When a free-standing (101) film of 6 cation layers cut from anatase (I41/amd) TiO2 (2×1 cell, bare, doped with 2 N for O and 1 O vacancy per 39 Å² cell, dopants in the outermost cation layer) is calculated with r2SCAN+rVV10 (remark: not checked against measurements), the N solution energy E_sol (NH3 as source, H2O as by-product) is 2.580 eV per N and the dopant-induced shift in the vacuum-level step ΔE_vac (dopant side minus far side) is -0.82 eV.

We ran r2SCAN on r2SCAN+rVV10 geometries on a slab model of the monoclinic HfO2 (111) surface (P21/c, free-standing, 6 cation layers) (bare, doped with 2 N for O and 1 O vacancy per 49 Å² cell, dopants in the middle layers) (remark: not checked against measurements) and found that its N solution energy E_sol (NH3 as source, H2O as by-product) is 3.318 eV per N and its absolute value of the change in the vacuum potential jump on dopant incorporation is 0.02 eV.